Calculations on Sc11Sb3O24 (P1, No. 1) with r²SCAN yield a mean Bader basin volume (Sc) of 8.5 Å³, a mean Bader basin volume (Sb) of 9.1 Å³ and a mean Bader basin volume (O) of 13.0 Å³.
With r²SCAN, we obtain for Sc5Ga6Al (Immm) a mean Bader basin volume (Sc) of 12.1 Å³, a mean Bader basin volume (Ga) of 23.4 Å³ and a mean Bader basin volume (Al) of 17.4 Å³.
With r²SCAN, we obtain for Na4Pa3UN8 (R-3m) a mean Bader basin volume (Na) of 9.2 Å³, a mean Bader basin volume (Pa) of 17.4 Å³, a mean Bader basin volume (U) of 17.1 Å³ and a mean Bader basin volume (N) of 17.6 Å³.
With r²SCAN, we obtain for Fe2CoPt9 (P4/mmm, No. 123) a mean Bader basin volume (Fe) of 9.4 Å³, a mean Bader basin volume (Co) of 9.8 Å³ and a mean Bader basin volume (Pt) of 16.3 Å³.